First-principles data

Within optB88-vdW, a (100) slab of collapsed tetragonal Fe2CaAs2 in I4/mmm (d_slab = 3.9 Å) (remark: doubtful) is found to have an electronic density of states near the Fermi level (within about 0.2 eV) of 1.074 states/eV per atom.

Within PBE+D4, a sheet of ZnSiCS in R3m (3 layers) is found to have an electronic density of states near the Fermi level (within about 0.2 eV) of 0.225 states/eV per atom.

The (110) surface of NiCuAl2 in P4/mmm (6.2 Å film) was studied in GGA-PBE, where its electronic density of states near the Fermi level (within about 0.2 eV) equals 0.421 states/eV per atom.

A (100) thin film of WMoSi4 (tungsten molybdenum silicide) (thickness ≈ 8 Å, indexed as {001} in the underlying tetragonal cell, Al substituted for the outermost Si) was studied in PBE+SOC, where its electronic density of states near the Fermi level (within about 0.2 eV) equals 0.745 states/eV per atom.

Within r²SCAN, a (10-10) slab of alpha-Ta2C in P-3m1 (d_slab = 8.0 Å) is found to have an electronic density of states near the Fermi level (within about 0.2 eV) of 0.757 states/eV per atom.

A (110) slab of alpha-ThSi2 (d_slab = 4.3 Å) was studied in r2SCAN+SOC, where its electronic density of states near the Fermi level (within about 0.2 eV) equals 0.509 states/eV per atom.

Within GGA-PBEsol, a (11-20) slab of hexagonal ZrWC2 (zirconium tungsten carbide) in P-6m2 (d_slab = 9.1 Å) is found to have an electronic density of states near the Fermi level (within about 0.2 eV) of 0.622 states/eV per atom.

A (010) slab of orthorhombic intermetallic TiNbMo2 in Imm2 (d_slab = 6.6 Å) was studied in r2SCAN+rVV10, where its electronic density of states near the Fermi level (within about 0.2 eV) equals 1.230 states/eV per atom.

trigonal VS2 (vanadium sulfide) in P-3m1 was studied in LDA, where its electronic density of states near the Fermi level (within about 0.2 eV) equals 0.688 states/eV per atom and its mean Fermi velocity ⟨v_F⟩ equals 3.385 10⁵ m/s.

Within GGA-PBEsol, a (100) slab of orthorhombic MnP (manganese phosphide) in Pnma (d_slab = 10.3 Å) is found to have an electronic density of states near the Fermi level (within about 0.2 eV) of 0.809 states/eV per atom, a spin polarisation of the electronic states near the Fermi level of -14.37 % and a largest local spin magnetic moment μ_spin of 2.017 μB.

Within GGA-PBE, a (010) slab of orthorhombic intermetallic WMo2 in Fmmm (d_slab = 4.5 Å) is found to have an electronic density of states near the Fermi level (within about 0.2 eV) of 1.038 states/eV per atom.

C40 TaSi2 in P6222 was studied in GGA-PBE, where its electronic density of states near the Fermi level (within about 0.2 eV) equals 0.368 states/eV per atom.

A (001) slab of orthorhombic intermetallic Mn2Fe3 in Immm (d_slab = 6.3 Å) was studied in GGA-PBE (remark: doubtful), where its electronic density of states near the Fermi level (within about 0.2 eV) equals 1.678 states/eV per atom, its spin polarisation of the electronic states near the Fermi level equals -35.69 % and its largest local spin magnetic moment μ_spin equals 2.374 μB.

A (110) slab of β-PbLi (d_slab = 9.9 Å) was studied in GGA-PBE, where its electronic density of states near the Fermi level (within about 0.2 eV) equals 0.504 states/eV per atom.

rhombohedral PtNiTe2 (platinum nickel telluride) in R3m was studied in GGA-PBE, where its electronic density of states near the Fermi level (within about 0.2 eV) equals 0.528 states/eV per atom and its mean Fermi velocity ⟨v_F⟩ equals 6.744 10⁵ m/s.

A freestanding sheet of orthorhombic WMoTe4 (tungsten molybdenum telluride) in Pmn21 (2L) was studied in GGA-PBE, where its electronic density of states near the Fermi level (within about 0.2 eV) equals 0.235 states/eV per atom.

A (100) slab of orthorhombic intermetallic VW in Cmmm (d_slab = 9.3 Å) was studied in GGA-PBE, where its electronic density of states near the Fermi level (within about 0.2 eV) equals 1.748 states/eV per atom.

The (001) surface of LuNi4P2 in P42/mnm (3.5 Å film) was studied in GGA-PBEsol (remark: doubtful), where its electronic density of states near the Fermi level (within about 0.2 eV) equals 0.768 states/eV per atom.

hexagonal MgTiB4 (magnesium titanium boride) in P6/mmm was studied in LDA, where its electronic density of states near the Fermi level (within about 0.2 eV) equals 0.138 states/eV per atom, its G_H equals 163.5 GPa, its Young's modulus (Voigt–Reuss–Hill average) equals 386.5 GPa, its C11 equals 599.8 GPa, its C12 equals 50.07 GPa and its C13 equals 51.53 GPa.

Within r²SCAN, delta′-Ti2N in I41/amd is found to have an electronic density of states near the Fermi level (within about 0.2 eV) of 0.413 states/eV per atom.

A (11-20) slab of trigonal ZnCoOS in P3m1 (d_slab = 5.2 Å) was studied in GGA-PBEsol, where its electronic density of states near the Fermi level (within about 0.2 eV) equals 0.542 states/eV per atom, its spin polarisation of the electronic states near the Fermi level equals -99.99 % and its largest local spin magnetic moment μ_spin equals 2.289 μB.

Within LDA, the (11-20) surface of NiCu in P-6m2 (4.9 Å film) (remark: doubtful) is found to have an electronic density of states near the Fermi level (within about 0.2 eV) of 1.392 states/eV per atom.

A (10-10) slab of trigonal intermetallic ZnAl2 in P-3m1 (d_slab = 9.7 Å) was studied in GGA-PBEsol, where its electronic density of states near the Fermi level (within about 0.2 eV) equals 0.370 states/eV per atom.

Within GGA-PBE, a (10-10) slab of trigonal intermetallic CuAl3 in P-3m1 (d_slab = 4.8 Å) (remark: doubtful: the k-mesh, or the interpolation on it, may be too coarse) is found to have an electronic density of states near the Fermi level (within about 0.2 eV) of 0.209 states/eV per atom.